Calculated properties

[r²SCAN+rVV10] ZnHgSb2 in P21/m, No. 11: average volume per atom = 28.0 A^3/atom
[r²SCAN+U] MnSrGeO5 in C2/c, No. 15: highest magnetic moment on any atom = 2.50 μB, μ_0M_s = 0.00 T, ferromagnetic stabilization energy relative to the lowest competing magnetic order = -23 meV per magnetic atom
[DFT (r2SCAN)] Al2ZnSrS5 in P21/c, No. 14: average volume per atom = 23.0 A^3/atom
[r²SCAN+rVV10] scandium(III) telluride in Pnma, No. 62: crystal density = 5.55 g/cc, crystal binding energy relative to isolated atoms = 4.54 eV atom⁻¹ [measured: Sc2Te3 (phase not stated): density 5.29 g/cm³, cohesive energy 4.38 eV per atom (heats of formation)]